Computed values

| Compound | Space group | Method | B_0 [GPa] |
|---|---|---|---|
| KMg4Sb3 | P4/mmm | GGA-PBEsol | 23 |
| CsNaLiLaI₆ | R3, no. 146 | GGA-PBEsol | 12 |
| intermetallic RuPtCuAl₃ | Amm2, no. 38 | GGA-PBEsol | 165 |
| Mg₂BeZnSe₄ (magnesium beryllium zinc selenide) | I-42m, no. 121 | GGA-PBEsol | 58 |
| AuIrO₂ (gold iridium oxide) | P6₃/mmc, no. 194 | SevenNet-l3i5 (machine-learned potential) | 199 |
| intermetallic HfAg₂ | P6/mmm, no. 191 | GGA-PBEsol | 132 |
| palladium monosilicide | P4/nmm, no. 129 | GGA-PBEsol | 175 |
| intermetallic ZrTiAg | I4mm, no. 107 | rev-vdW-DF2 | 112 |
| CsLiSnCl₆ (cesium lithium tin chloride) | P312, no. 149 | MACE-MPA-0+D3(BJ) (machine-learned potential) | 14 |
| TiV₂Sb (titanium vanadium antimonide) | P4₂/mmc, no. 131 | GGA-PBEsol | 166 |
| intermetallic Ta₂NbIr | P4/mmm, no. 123 | GGA-PBEsol | 248 |
| ordered Sn₀.₃₇₅Ge₀.₂₅Si₀.₃₇₅ | P3m1, no. 156 | PET-OMat-S (machine-learned potential) | 51 |
| KBaBiI₆ (potassium barium bismuth iodide) | P312, no. 149 | WC | 9 |
| Mg₂LaZnP₃ (magnesium lanthanum zinc phosphide) | P6₃/mmc, no. 194 | PET-MAD-S 1.6 (machine-learned potential) | 62 |
| diindium pentatelluride(I) | Cc, no. 9 | rVV10 | 21 |
| ordered AlP₀.₈As₀.₂ | I-4m2, no. 119 | GFN1-xTB (tight binding) | 69 |